tetragonal Y2CuAu3Ga4 intermetallic (P-4m2) was studied in r2SCAN meta-GGA, where its unscreened Drude plasma energy equals 5.63 eV, its minimum unscreened plasma energy over polarizations equals 5.25 eV, its lowest plasmon energy ħω_pl equals 13.63 eV, its localised surface plasmon Q factor (−ε1/ε2) for 633 nm light equals 0.50, its solar absorptance αs (opaque) equals 37 % and its visible transmittance T_vis at a film thickness of 10 nm equals 33 %.

Within r2SCAN meta-GGA, SrAu2P4 (Fddd) is found to have a mean Sr Bader volume of 19.9 Å³, a mean Au Bader volume of 27.1 Å³ and a mean P Bader volume of 20.5 Å³.

hexagonal Hf (P6_3/mmc) was studied in r2SCAN meta-GGA, where its Hf 5d electron count per atom (filled states) equals 3.0 and its occupied Hf 5d band center relative to the Fermi level equals -1.67 eV.

Within r2SCAN meta-GGA, ZrRhGa2 (Cmcm) is found to have a V/N of 16.4 Å^3/atom.